Simulation summary

Task: estimate the r2SCAN+rVV10 result for a single Mo adatom on the Ta(110) surface whose outermost layer is one-quarter Zr (remark: this method missed its lab check on metal adatoms; the slab's magnetism may be an artefact; the added element's arrangement is assumed).
Answer: E_b of the adatom relative to the free atom (negative = bound) -4.972 eV

Task: estimate the r2SCAN+rVV10 result for a single Mo adatom on the W(110) surface whose outermost layer is one-quarter Ga (remark: this method missed its lab check on metal adatoms; the added element's arrangement is assumed).
Answer: E_b of the adatom relative to the free atom (negative = bound) -4.715 eV

Task: estimate the r2SCAN+rVV10 result for a single Zr adatom on Mo(110) (remark: this method missed its lab check on metal adatoms).
Answer: E_b of the adatom relative to the free atom (negative = bound) -5.954 eV

Task: estimate the r2SCAN+rVV10 result for an isolated Pt adatom on H-covered Ru(0001) (1 ML H, fcc sites) (remark: this method missed its lab check on metal adatoms; a lower site may have been missed; the adatom is metastable, as it's lower once it enters or rearranges the surface).
Answer: E_b of the adatom relative to the free atom (negative = bound) -4.224 eV

Q: What does PBEsol give for an isolated V adatom on single-layer MoS₂ (remark: the same calculation in r2SCAN+rVV10 missed its lab check on metal adatoms)?
A: The E_b of the adatom relative to the free atom (negative = bound) is -2.917 eV.

Task: estimate the RPBE result for a single O adatom on the Al(111) surface (remark: not checked against measurements).
Answer: E_b of the adatom relative to the free atom (negative = bound) -6.929 eV

Task: estimate the HSE06+D3(BJ)//r2SCAN+rVV10 result for a single W adatom on Si(111), with one Cl on each top Si atom (remark: the same calculation in r2SCAN+rVV10 missed its lab check on metal adatoms).
Answer: E_b of the adatom relative to the free atom (negative = bound) -4.223 eV

Task: estimate the r2SCAN+rVV10 result for an isolated tungsten adatom on the clean (0001) face of alpha-phase Al₂O₃ (remark: this method missed its lab check on metal adatoms).
Answer: E_b of the adatom relative to the free atom (negative = bound) -2.244 eV

Task: estimate the RPBE result for a single W atom adsorbed on the Cu(111) surface at a biaxial tensile strain of 3% (remark: the same calculation in r2SCAN+rVV10 missed its lab check on metal adatoms).
Answer: E_b of the adatom relative to the free atom (negative = bound) -2.602 eV

Q: What does r2SCAN+rVV10 give for a single Ru adatom on the Ni(100) surface (remark: this method missed its lab check on metal adatoms)?
A: The E_b of the adatom relative to the free atom (negative = bound) is -5.344 eV.

Q: What does PBEsol give for Rh/Rh(1 ML)/Ir(111) with the overlayer pseudomorphic, single adatom (remark: the same calculation in r2SCAN+rVV10 missed its lab check on metal adatoms; functionals disagree on its spin; the added element's arrangement is assumed)?
A: The E_b of the adatom relative to the free atom (negative = bound) is -4.852 eV.

Q: What does rev-vdW-DF2 give for atomic W on single-layer graphene (isolated adatom) (remark: the same calculation in r2SCAN+rVV10 missed its lab check on metal adatoms; functionals disagree on its spin)?
A: The E_b of the adatom relative to the free atom (negative = bound) is -0.702 eV.

Task: estimate the r2SCAN+rVV10 result for a single Ru adatom on a coherently strained Ni bilayer on a substrate of Co(0001) (remark: this method missed its lab check on metal adatoms; the added element's arrangement is assumed).
Answer: E_b of the adatom relative to the free atom (negative = bound) -4.708 eV

Q: What does RPBE give for a single Mo adatom on the Ag(100) surface (remark: the same calculation in r2SCAN+rVV10 missed its lab check on metal adatoms)?
A: The E_b of the adatom relative to the free atom (negative = bound) is -1.642 eV.

Task: estimate the HSE06+D3(BJ)//r2SCAN+rVV10 result for Pt_1 on clean AlN(10-10) (remark: the same calculation in r2SCAN+rVV10 missed its lab check on metal adatoms).
Answer: E_b of the adatom relative to the free atom (negative = bound) -4.058 eV

Q: What does r2SCAN+rVV10 give for a single Al adatom on θ-TaN(0001), with a full layer of NH in the places of the next N (remark: this method missed its lab check on metal adatoms; the program warned about an electronic state; the slab's magnetism may be an artefact; an idealized termination)?
A: The E_b of the adatom relative to the free atom (negative = bound) is -4.017 eV.

Task: estimate the rev-vdW-DF2 result for a single Ru adatom on bare C54-TiSi2(001) (remark: the same calculation in r2SCAN+rVV10 missed its lab check on metal adatoms; the adatom is metastable, as it's lower once it enters or rearranges the surface; the thin slab distorts; the surface is metastable, as it has a lower form).
Answer: E_b of the adatom relative to the free atom (negative = bound) -6.751 eV

Q: What does HSE06+D3(BJ)//r2SCAN+rVV10 give for a single molybdenum adatom supported on monolayer HfS₂ in the 1T phase (remark: the same calculation in r2SCAN+rVV10 missed its lab check on metal adatoms)?
A: The E_b of the adatom relative to the free atom (negative = bound) is -3.305 eV.

Q: What does HSE06+D3(BJ)//r2SCAN+rVV10 give for an isolated Co adatom on single-layer MoTe₂ (remark: the same calculation in r2SCAN+rVV10 missed its lab check on metal adatoms; the adatom is metastable, as it's lower once it enters or rearranges the surface)?
A: The E_b of the adatom relative to the free atom (negative = bound) is -1.292 eV.

Task: estimate the r2SCAN+rVV10 result for a single Ru atom adsorbed on the Ti(0001) surface at a biaxial tensile strain of 3% (remark: this method missed its lab check on metal adatoms).
Answer: E_b of the adatom relative to the free atom (negative = bound) -6.388 eV

Q: What does HSE06+D3(BJ)//r2SCAN+rVV10 give for Cu_1 on clean MgO(100) (remark: the same calculation in r2SCAN+rVV10 missed its lab check on metal adatoms)?
A: The E_b of the adatom relative to the free atom (negative = bound) is -1.100 eV.

Q: What does r2SCAN+rVV10 give for isolated Ir(ads) on biaxially strained Rh(111) (ε = −1.5%, compressive) (remark: this method missed its lab check on metal adatoms; functionals disagree on its spin; the slab's magnetism may be an artefact)?
A: The E_b of the adatom relative to the free atom (negative = bound) is -5.073 eV.